Computed values

Calculations on a C atom (bonded to 3 F and C; C-F 1.31 to 1.43 Å, C-C 1.54 Å) of intact adsorbed hexafluoroacetylacetone (enol) on clean (001) face of HfO2 in the monoclinic phase (surface coverage 0.95 nm⁻²) with r²SCAN on r²SCAN+rVV10 geometries (remark: the surface is metastable, as it has a lower form; at best metastable, as a reacted form is lower; a bond of the surface opens; less sure, as electrons probably drifted into a level that the hole pulls down) yield a C Bader charge (core-hole state, incl. hole charge) of 0.89 e and a change in adsorbate Bader electron population from the ground state to the core-hole state (overestimates electron transfer) of 0.25.